When NiSn₂F₆ [P3̄] is calculated with r²SCAN+U+rVV10, the lattice vibrational free energy at 50 K is 39 meV/atom, the lattice vibrational free energy at 100 K is 36 meV/atom, the lattice vibrational free energy at 200 K is 19 meV/atom, the lattice vibrational free energy at 298 K is -8 meV/atom, the lattice vibrational free energy at 600 K is -130 meV/atom and the lattice vibrational free energy at 1000 K is -352 meV/atom. When CdBeTe₂ [Pmn2₁] is calculated with r²SCAN with spin–orbit coupling, the undoped electrical conductivity over relaxation time along the a axis at 900 K is 0.00012 ×10¹⁸ per Ω m s, the undoped electrical conductivity over relaxation time along the b axis at 900 K is 0.00012 ×10¹⁸ per Ω m s and the intrinsic electrical conductivity in the c direction divided by the relaxation time at 900 K is 4.7e-05 ×10¹⁸ per Ω m s. When yttrium thiophosphate [P1̄] (absolute temperature 300 K) is calculated with r²SCAN+rVV10, the single-grain lattice thermal conductivity κ_l (a axis, 100 nm grain) is 2.4 W/(m·K), the intragranular κ_lat along the b axis (grain size 100 nm) is 1.9 W/(m·K) and the κ_L ∥ c (within one 100 nm grain) is 0.57 W/(m·K). When HgGeS [Pmmn] is calculated with r²SCAN with spin–orbit coupling (remark: The undoped crystal's own electrons and holes change the coefficient by 10 μV/K or more up to 10²⁰ per cm³ at 300 K, up to 10²⁰ at 600 K and up to 10²⁰ at 900 K, and the second set's often at heavier doping and lower temperature too. Those values, of which some even have their sign reversed, hang on the overlap, and on giving electrons and holes the same relaxation time. r2SCAN can close a real gap. HSE06 gives these bands no gap), the intrinsic Seebeck coefficient along the a axis at 300 K is -15 μV K⁻¹, the intrinsic Seebeck coefficient along the a axis at 600 K is -30 μV K⁻¹, the intrinsic Seebeck coefficient along the a axis at 900 K is -47 μV K⁻¹, the thermopower S (undoped, b direction, 300 K) is -2 μV K⁻¹, the thermopower S (undoped, b direction, 600 K) is 3 μV K⁻¹ and the thermopower S (undoped, b direction, 900 K) is 8 μV K⁻¹. When Ba₃InSe₄Cl [I4/mcm] is calculated with r²SCAN+rVV10 (remark: has imaginary modes), the maximum imaginary frequency in the phonon spectrum (given as negative) is -30 1/cm, the frequency of the highest phonon mode is 263 1/cm and the highest longitudinal-optic mode frequency at the Brillouin zone centre is 263 1/cm. When BaFeSi₄O₁₀ [P2₁2₁2] is calculated with r²SCAN+U, the rms atomic displacement of barium per Cartesian direction at 0 K is 0.042 Å, the rms atomic displacement of iron per Cartesian direction at 0 K is 0.044 Å, the rms atomic displacement of silicon per Cartesian direction at 0 K is 0.042 Å and the rms atomic displacement of oxygen per Cartesian direction at 0 K is 0.064 Å. We ran HSE06 with spin–orbit coupling on mobile electrons in Sr₄MgRe₂O₁₂ [R3̄m] and found that its (S²σ/τ)_max at T = 300 K is 23 ×10¹⁰ W/(m K² s), its (S²σ/τ)_max at T = 600 K is 30 ×10¹⁰ W/(m K² s) and its (S²σ/τ)_max at T = 900 K is 31 ×10¹⁰ W/(m K² s). When beta-tungsten(VI) oxide [Pbcn] is calculated with r2SCAN (remark: has imaginary modes), the highest polar LO phonon frequency is 1050 1/cm. We ran HSE06 with spin–orbit coupling on electrons in La4N2Te2S [C2/m] and found that its thermopower at 600 K for a doping level of 1e+18 cm⁻³ is -609 μV K⁻¹, its thermopower at 600 K for a doping level of 1e+19 cm⁻³ is -411 μV K⁻¹, its thermopower at 600 K for a doping level of 1e+20 cm⁻³ is -215 μV K⁻¹ and its thermopower at 600 K for a doping level of 1e+21 cm⁻³ is -52 μV K⁻¹. When electrons in Rb2GeSi3O9 [P63/m] is calculated with HSE06 with spin–orbit coupling, the (S²σ/τ)_max at T = 300 K is 2.8 ×10¹⁰ W/(m K² s), the (S²σ/τ)_max at T = 600 K is 7.5 ×10¹⁰ W/(m K² s) and the (S²σ/τ)_max at T = 900 K is 14 ×10¹⁰ W/(m K² s). We ran r²SCAN+rVV10 on ordered W₀.₇₅Mo₀.₂₅Se₂ [P6̄m2] (absolute temperature 600 K) and found that its upper cut-off frequency enclosing 50% of the integrated spectral thermal conductivity κ(ω) is 70 1/cm and its upper cut-off frequency enclosing 90% of the integrated spectral thermal conductivity κ(ω) is 114 1/cm. When KBa₂P₅O₁₅ [Pc] is calculated with r2SCAN, the powder SHG coefficient is 0.39 pm/V, the maximum SHG coefficient d for parallel pump and harmonic polarizations is 0.71 pm/V and the nonlinear optical Miller delta δ_M is 0.114 pm/V. We ran r²SCAN+rVV10 on ZnGaSnSb₃ [Imm2] and found that its root-mean-square displacement of zinc atoms along a at 298 K is 0.129 Å, its r.m.s. amplitude of vibration of zinc parallel to the b axis at 298 K is 0.119 Å, its u_rms,∥c(Zn, 298 K) is 0.127 Å, its root-mean-square displacement of gallium atoms along a at 298 K is 0.109 Å, its r.m.s. amplitude of vibration of gallium parallel to the b axis at 298 K is 0.119 Å and its u_rms,∥c(Ga, 298 K) is 0.117 Å. We ran r2SCAN on monoclinic double perovskite Sr₂HoNbO₆ and found that its heat of formation is -3.41 eV atom⁻¹. When lanthanum chromium borate [R32] (absolute temperature 600 K) is calculated with r²SCAN+U, the median mean free path of heat-carrying phonons is 8.4 nm, the thermal-conductivity-weighted median phonon group velocity is 3.0 km/s and the κ-weighted median phonon relaxation time is 2.8 ps. We ran r2SCAN on LuBi₂O₄Cl [P4/mmm] and found that its highest polar LO phonon frequency is 560 1/cm. When PdAu2F8 [P21/c] (at 300 K) is calculated with r2SCAN, the κ_lat is 2.0 W/(m·K), the isotopically pure lattice thermal conductivity is 2.0 W/(m·K), the lattice thermal conductivity at a grain size of 100 nm is 1.7 W/(m·K), the phononic thermal diffusivity is 0.84 mm²/s, the volumetric heat capacity at constant volume is 2.43 MJ/(m³ K) and the heat-capacity-weighted anharmonic phonon linewidth as a percentage of frequency is 2.7. We ran r²SCAN with spin–orbit coupling on alpha-GeSe [Pnma] (remark: The undoped crystal's own electrons and holes change the coefficient by 10 μV/K or more up to 10¹⁸ per cm³ at 900 K, and the second set's often at heavier doping and lower temperature too. Those values hang on the gap, and on giving electrons and holes the same relaxation time. r2SCAN usually makes a gap too narrow. HSE06 gives these bands a gap of 1.34 eV) and found that its intrinsic Seebeck coefficient along the a axis at 600 K is -717 μV K⁻¹, its intrinsic Seebeck coefficient along the a axis at 900 K is -504 μV K⁻¹, its thermopower S (undoped, b direction, 600 K) is -110 μV K⁻¹, its thermopower S (undoped, b direction, 900 K) is -55 μV K⁻¹, its intrinsic Seebeck coefficient along the c axis at 600 K is -203 μV K⁻¹ and its intrinsic Seebeck coefficient along the c axis at 900 K is -226 μV K⁻¹. When Ca₂Hf₃O₈ [C2/m] is calculated with r2SCAN, the root-mean-square displacement of calcium atoms along a at 298 K is 0.076 Å, the r.m.s. amplitude of vibration of calcium parallel to the b axis at 298 K is 0.080 Å, the u_rms,∥c(Ca, 298 K) is 0.085 Å, the root-mean-square displacement of hafnium atoms along a at 298 K is 0.074 Å, the r.m.s. amplitude of vibration of hafnium parallel to the b axis at 298 K is 0.063 Å and the u_rms,∥c(Hf, 298 K) is 0.063 Å. When La₃MnGaSe₇ [P6₃] is calculated with r²SCAN+rVV10 and HSE06, the frequency ω of the strongest infrared-active mode is 158 1/cm, the integrated intensity of the strongest infrared absorption band is 667 km/mol, the ΣI_IR is 3535 km/mol and the highest polar LO phonon frequency is 278 1/cm. We ran r2SCAN on Ca₂LaRh [Cmcm] and found that its plasma frequency ω_p is 1.7 eV, its r.m.s. band velocity at the Fermi level is 0.30 ×10⁶ m/s, its logarithmic average phonon frequency ω_log is 9.3 meV, its coupling-weighted RMS phonon energy is 12 meV, its electron-phonon coupling constant λ times mean square phonon energy is 19 meV² and its phonon energy at 50% of the integrated e-ph coupling strength λ is 8.6 meV. We ran HSE06 on the Ta 4f7/2 XPS peak of Li₇TaO₆ [R3] and found that its binding energy with respect to the top of the valence band is 22.73 eV. We ran PBEsol with spin–orbit coupling on Pt5PbSi [P4/mmm] and found that its plasma frequency along the a axis is 2.1 eV and its c-axis plasma frequency is 2.7 eV. We ran r²SCAN+rVV10 on 1T-tantalum carbosulfide and found that its average linear coefficient of thermal expansion (CTE) at 1000 K is 8.3 ×10⁻⁶ K⁻¹ and its average linear coefficient of thermal expansion (CTE) at 1300 K is 8.4 ×10⁻⁶ K⁻¹.